Computed values

We ran PW91 on FeCo [R-3m, No. 166] and found that its electronic DOS in a window of about ±0.2 eV centered on the Fermi energy is 1.105 states/eV per atom, its average electron speed at the Fermi level is 2.873 10⁵ m/s, its spin polarization near the Fermi level is -58.96 % and its maximum local spin moment is 2.509 Bohr magnetons. Experimentally, Fe0.5Co0.5 (B2, Pm-3m) has an ordered moment of 3 μB (for Fe, ordered alloy, approximate value, polarised neutron diffraction). We ran GGA-PBE on W (-1% (001) biaxial strain) and found that its electronic DOS in a window of about ±0.2 eV centered on the Fermi energy is 0.446 states/eV per atom, its average electron speed at the Fermi level is 8.120 10⁵ m/s and its average in-plane normal stress (+ tensile, − compressive) is -5.652 GPa. We ran r²SCAN+rVV10 on Bi2Sn3 [Pn-3m, No. 224] (pressurized to 2 GPa) (remark: doubtful: the k-mesh, or the interpolation on it, may be too coarse) and found that its electronic DOS in a window of about ±0.2 eV centered on the Fermi energy is 0.298 states/eV per atom. We ran GGA-PBE on L11 PdPt (-3% (0001) biaxial strain) and found that its electronic DOS in a window of about ±0.2 eV centered on the Fermi energy is 1.752 states/eV per atom, its average electron speed at the Fermi level is 3.535 10⁵ m/s, its total energy per atom referenced to zero strain is 31.37 meV/atom and its average in-plane normal stress (+ tensile, − compressive) is -12.48 GPa.